Calculated properties

compound; space group; system; method; SCPH anharmonicity σ at T = 300 K excluding zero-point fluctuations (interatomic potential corrected to the r2SCAN level)
tetragonal strontium stannate; I4/mcm, tetragonal; temperature: 300; self-consistent phonons (a learned potential corrected by r2SCAN, on DFT's structure as the potential relaxed it when warm); 0.23